Calculated properties

* (100)-oriented gamma-MoNi3 surface, 4.1 Å film: DFT-LDA density of states within about 0.2 eV of the Fermi level 0.797 states/eV per atom
* monoclinic In5GaSe6 (Cm): r²SCAN+D3(BJ) calculated smallest direct gap 0.843 eV
* alpha-germanium(II) selenide, two-dimensional (2D) nanosheet, 4 layers: rVV10 cleavage energy 0.49 J/m²
* monoclinic ordered W0.5Mo0.5S2 (Pm), two-dimensional (2D) nanosheet, 1 layer: HSE06@PBE ionization energy 5.97 eV